We ran transition-state theory on rev-vdW-DF2//r2SCAN+rVV10 on the reaction O-H* + Ta(NMe2)5 → O-Ta(NMe2)4* + HNMe2 (Ta(NMe2)5 = pentakis(dimethylamido)tantalum) at a full inhibitor layer of acetic acid (bound by AcOH + OH* → C2H3O2* + H2O; 0.7 per nm²) on methylated amorphous SiO₂ with 2.8 Si-CH₃/nm² and 1.4 OH/nm² (model of SiOCH) (1.45 nm² surface unit cell, gas-phase pressure of 10 Pa) (remark: not checked against measurements; one patch of a glass that a learned potential made; the slab may have a lower form; with estimated vibrations) and found that its Arrhenius activation energy at 250 °C, relative to the adsorbed state is 0.81 eV, its base-10 logarithm of the unimolecular rate constant from the adsorbed state in s⁻¹ at 250 °C is 6.0, its log10 of the rate constant of the reverse reaction in s⁻¹ at 250 °C is 5.1 and its log10 of the reactive sticking probability at 250 °C is -9.2.
We ran r2SCAN on Mn-doped Σ13 (431)[1̄11] symmetric tilt grain boundary in fcc Cu (solute on the Cu site 2.4 Å away from the interface plane, boundary area of 0.98 nm² per solute atom) (remark: this method missed its lab check) and found that its energy change on moving the solute from a substitutional site in bulk Cu to the segregation site is -0.09 eV.
When an O atom (bonded to 2 In and 2 Ga; 2.78 Å from the defect) at an O vacancy holding one H (charge -1; as H on metal; the missing O was bonded to 3 Ga; nearest metals Ga at 1.9 Å, Ga at 2.4 Å, Ga at 2.5 Å, Ga at 2.7 Å and Zn at 3.4 Å) in amorphous InGaZnO₄ generated with a cooling rate of 3 K/ps is calculated with LAK on r2SCAN geometries (remark: such values missed their lab check; a learned potential made the glass; it may ionize in a larger cell; metals trap two of the electrons, and in HSE06 such forms are almost never as stable as charge +1), the NQCC C_Q for ¹⁷O is 3.34 MHz.
We ran rev-vdW-DF2 on adsorbed Al(CH₃)₃ on the Al/Ni-terminated (110) surface of NiAl at a cyclopentadienyl precoverage of 1.8 nm⁻² (1.64 nm² surface supercell) (remark: this method missed its lab check on clean surfaces) and found that its adsorption energy E_ads (negative = bound) is -0.89 eV.
When gaseous C2F5CH=CH2⁻ (doublet, much stretched, anion of: 3,3,4,4,4-pentafluoro-1-butene) is calculated with ωB97X-D3(BJ) (remark: the ion is at best metastable), the shortest carbon–hydrogen distance is 1.084 Å, the shortest C-C distance is 1.371 Å and the shortest carbon–fluorine distance is 1.344 Å.
We ran r2SCAN+rVV10 on GaN(0001), with NH2 on three in four of the top Ga atoms and NH3 on the rest, after replacing 1.0 NH2 per nm² by F (1.05 nm² cell) (remark: the polar slab has an unscreened field) and found that its mean Bader charge of added F bonded to 1 Ga is -0.80 e and its d_F-Ga (avg.), added F bound to 1 Ga is 1.851 Å.
When F-43m 3C-SiC with 1.56% P occupancy of the Si site (7.6×10²⁰ cm⁻³) (without spin-orbit coupling, periodic arrangement of neutral dopant atoms, undoped bulk r2SCAN cell dimensions) is calculated with HSE06 on r2SCAN geometries (remark: not checked against measurements), the doped-to-undoped band velocity ratio at the Fermi surface, corrected for supercell band folding is 1, the band-unfolding weight on the Fermi surface is 99 %, the site-projected band weight on P (Fermi surface) is 2.8 % and the Fermi-surface band character from the original atom on the dopant site, before substitution is 1.1 %.
When the gas-phase dissociative ionization e⁻ + TiPhCl3 → TiCl3 + Ph⁺ + 2 e⁻ is calculated with r2SCAN-D4//ωB97X-D3(BJ) (remark: not checked against measurements), the 0 K thermochemical threshold energy is 10.95 eV.
We ran ωB97M-V//ωB97X-D3(BJ) on gaseous MoCl2(PMe3)⁻ (anion of: dichloro(trimethylphosphine)molybdenum) (remark: a ground state's spin is unsure) and found that its 2S+1 (ground state) is 6.
When dissociative electron attachment to gas-phase RuO₂I yielding I⁻ and RuO₂ is calculated with B2GP-PLYP-D3(BJ)//ωB97X-D3(BJ) (remark: not checked against measurements), the 0 K thermochemical threshold energy is -0.40 eV.
When tetrakis(dimethylamido)hafnium adsorbed on a full inhibitor layer of (dimethylamino)trimethylsilane (bound by SiMe3(NMe2) → SiC5H14N* + ½ H2; 1.9 per nm²) on bare Ru(0001) (1.57 nm² cell) is calculated with rev-vdW-DF2//r2SCAN+rVV10 (remark: not checked against measurements), the molecular adsorption energy, E(surface + molecule) − E(surface) − E(molecule) is -0.58 eV.
We ran RPBE on diffusion of the interstitial C in bulk tetragonal WSi2 (remark: the same calculation in r2SCAN missed its lab check) and found that its activation energy for migration is 0.80 eV.
We ran HSE06 (partly with r2SCAN force constants) + T-matrix and Boltzmann transport on an O(N) center in wurtzite indium nitride (q = +1, defect density 1×10²⁰ cm⁻³, without phonon-carrier scattering, orientational average) (remark: the same calculation in r2SCAN missed its lab check on dopants that give free carriers; the defect's scattering is probably a little low) and found that its loss of lattice thermal conductivity (LTC) at 300 K is 20 % and its defect-induced thermal resistivity at 300 K is 1.9 m K/kW.
When an As(Al) center in 2H-aluminum nitride (electrically neutral, 1x10^20 defects/cc) is calculated with HSE06 (partly with r2SCAN force constants) + T-matrix and Boltzmann transport (remark: the same calculation in r2SCAN missed its lab check), the average phonon-defect scattering rate at 2 THz due to the mass difference only is 0.44 ns⁻¹, the average phonon-defect scattering rate at 3 THz due to the mass difference only is 3.0 ns⁻¹, the average phonon-defect scattering rate at 4 THz due to the mass difference only is 15 ns⁻¹, the average phonon-defect scattering rate at 6 THz due to the mass difference only is 170 ns⁻¹, the average phonon-defect scattering rate at 8 THz due to the mass difference only is 60 ns⁻¹ and the average phonon-defect scattering rate at 12 THz due to the mass difference only is 56 ns⁻¹.
We ran HSE06 ΔSCF on r2SCAN geometries on a Ga atom (with a share of the trapped electrons; neighbours O at 1.86, 1.88 and 1.98 Å; nearest metal Ga at 2.38 Å; 1.7 Å from the defect) at an O vacancy holding one H (charge -1; as H on metal; the missing O was bonded to 2 Ga and 2 Zn; nearest metals Ga at 1.4 Å, Ga at 1.7 Å, Ga at 2.1 Å, Ga at 3.0 Å and Ga at 3.6 Å) in amorphous Ga-Zn-O with Ga:Zn = 5:1 (remark: not checked against measurements; a learned potential made the glass; metals trap two of the electrons, and in HSE06 such forms are almost never as stable as charge +1; without the cell's charged background, about 0.2 eV higher per unit of positive charge) and found that its Ga 2p chemical shift in binding energy, referenced to the average of all Ga sites in the defect-free film is -0.54 eV.
When the band of the Si-C stretch of CH3 bonded to Si (mixed with the wag of SiH2 bonded to C and Si; one mode per cell) at the reacting site after the step SiH3CH3(g) → SiH2CH3* + H* (at the two atoms of one dimer (bare Si and bare Si)) on pristine Si(001)(2×1) (2.4 nm² supercell) is calculated with rev-vdW-DF2 (remark: the product may have lower forms), the vibrational frequency in the harmonic approximation is 688 cm-1.
When Hf3Al3C5 in P63/mmc (r2SCAN structure) is calculated with r2SCAN with spin–orbit coupling, the mean Fermi velocity vF is 8.86 ×10⁵ m/s.
We ran r2SCAN+rVV10 on a metal-ferroelectric-metal stack of (001)-oriented P4mm PbTiO₃ and Pt(001) electrodes at zero bias (17 cation planes thick, ending in PbO, at -3% biaxial strain, fcc Pt strained to fit the film, abrupt single-domain model, at the interface that the polarization points away from) (remark: not checked against measurements) and found that its surface density of contacts between the film's O and the electrode's Pt is 7.1 per nm², its shortest contact distance between film O and electrode Pt atoms is 1.96 Å, its average O(film)–Pt(electrode) contact distance is 1.96 Å, its surface density of contacts between the film's Pb and the electrode's Pt is 7.1 per nm², its shortest contact distance between film Pb and electrode Pt atoms is 2.85 Å and its average Pb(film)–Pt(electrode) contact distance is 2.85 Å.
When an individual Ne atom on a suspended, defect-free single-layer h-BN membrane is calculated with HSE06-D3(BJ) on r2SCAN+rVV10 geometries (remark: r2SCAN+rVV10 missed its lab check on the few such cases measured), the energy of the physisorbed state relative to the separated adsorbate and surface is -0.029 eV.
We ran optB88-vdW//r2SCAN+rVV10 on the reaction Hf(OiPr)4 → C12H27HfO4* + H* (by C-H scission; Hf(OiPr)4 = tetraisopropoxohafnium) on clean Mo(110) (1.54 nm² surface unit cell) (remark: not checked against measurements) and found that its ΔE, separated reactants → adsorbed products is -3.87 eV.
When gaseous ZnMe(SiCl3) is calculated with PBE0-D3(BJ), the Zn-C bond distance, center to ligand is 1.925 Å, the Zn-Si bond distance, center to ligand is 2.352 Å, the q(Zn) of the central atom, IAO is 1.08 e and the Bader partial charge on the Zn centre is 0.66 e.
We ran HSE06 on r2SCAN+rVV10 geometries on polar orthorhombic (Pca21) HfO2 with In on 3.12% of the cation sites and Nb on 3.12% of the cation sites (stress-free, one quasi-random Hf30InNbO64 cell, lowest unconstrained path found for polarization reversal in 32 formula units) (remark: not checked against measurements) and found that its polarization reversal barrier is 69.6 meV per formula unit.
When the gas-phase dissociative ionization e⁻ + GaMe(OSiMe3) → Ga(OSiMe3) + CH3⁺ + 2 e⁻ is calculated with B2GP-PLYP-D3(BJ)//ωB97X-D3(BJ) (remark: not checked against measurements), the 0 K thermochemical threshold energy is 10.53 eV.
When a surface Si atom (bonded to 3 C, and to O of the adsorbate; level with the adsorbate-free surface's top heavy atom; one of 2 alike) beside reacted O2 (split into 2 × OH (with H from the slab, on Si)) on H-terminated 4H-SiC(0001) (one H per surface Si) (adsorption density 1.02 nm⁻²) is calculated with r2SCAN+rVV10 (remark: other products may be lower), the shortest Si–C bond length is 1.87 Å, the longest Si–C bond is 1.88 Å and the Si(surface)-O(adsorbate) bond distance is 1.64 Å.